Compound  Space group  System  Functional  Result
Ba4B2ON4  Cmce  Co on Ba's site, site 8f at 0 0.19 0.31  r²SCAN with HSE06 band edges  trap depth E_c − E_t (−2/−3) 0.09 eV
Mg2CdO3  P-3m1  Fe on Mg's site  r²SCAN with HSE06 band edges  trap depth E_c − E_t (+1/0) 0.48 eV